Simulation summary

Task: estimate the PBEsol+D3 result for CsRb2SbF6 (space group R3) (remark: without LO-TO splitting).
Answer: ω_max(Γ) 450 cm^-1

Q: What does DFT-PBEsol give for CeAg2Cd (space group Fm-3m) (lattice fixed to that of CeAg2In) (remark: without LO-TO splitting)?
A: The ω_max(Γ) is 138 cm^-1.

Q: What does HSEsol give for perovskite Ti3AlC (uniaxial ε_[110] = +2.25%, ε_⊥ = 0) (remark: without LO-TO splitting)?
A: The ω_max(Γ) is 733 cm^-1.

Task: estimate the DFT (LDA) result for 1T-SnSe2 (space group P-3m1) (+3.38% shear strain between [11-20] and [0001]) (remark: without LO-TO splitting).
Answer: ω_max(Γ) 242 cm^-1

Q: What does vdW-DF-cx give for NaNbS3 (space group R-3) (remark: without LO-TO splitting)?
A: The ω_max(Γ) is 402 cm^-1.

Task: estimate the DFT-PBEsol result for BaPbTi2O6 (space group Pmm2) (remark: without LO-TO splitting).
Answer: ω_max(Γ) 676 cm^-1

Task: estimate the DFT-PBEsol result for Co3InN (space group Pm-3m) (lattice fixed to that of Co3PdN) (remark: without LO-TO splitting).
Answer: ω_max(Γ) 571 cm^-1

Task: estimate the DFT-PBEsol result for Ag3BiS4 (space group I-42m) (on the lattice of Ag3BiSe4) (remark: without LO-TO splitting).
Answer: ω_max(Γ) 202 cm^-1

Q: What does PET-OMat-S (machine-learned potential) give for AlBSb2 (space group P-4m2) (remark: without LO-TO splitting)?
A: The ω_max(Γ) is 518 cm^-1.

Q: What does PET-OMat-S (machine-learned potential) give for Ti6Nb2VZn3 (space group Cmmm) (ε_biax = -1.2% in the (001) plane) (remark: without LO-TO splitting)?
A: The ω_max(Γ) is 254 cm^-1.

Task: estimate the EAM (force field) result for WAg3 (space group Pmmm) (remark: without LO-TO splitting).
Answer: ω_max(Γ) 175 cm^-1

Task: estimate the hybrid DFT (HSE06) result for ReCoB2 (space group Amm2) (remark: without LO-TO splitting).
Answer: ω_max(Γ) 748 cm^-1

Task: estimate the DFT-PBEsol result for Ti3W3Al2C4 (space group P3m1) (remark: without LO-TO splitting).
Answer: ω_max(Γ) 727 cm^-1

Task: estimate the hybrid DFT (HSE06) result for K4H2ClBr (space group P2/m) (-1.5% biaxial strain in the (001) plane) (remark: without LO-TO splitting).
Answer: ω_max(Γ) 624 cm^-1

Task: estimate the DFT-PBEsol result for HgZn3Se2Te2 (space group R3m) (+2% uniaxial strain along [1-100], other dimensions held) (remark: without LO-TO splitting).
Answer: ω_max(Γ) 215 cm^-1

Task: estimate the optPBE-vdW result for AgBi3S6 (space group P-1) (-0.8% axial strain in the [010] direction) (remark: without LO-TO splitting).
Answer: ω_max(Γ) 314 cm^-1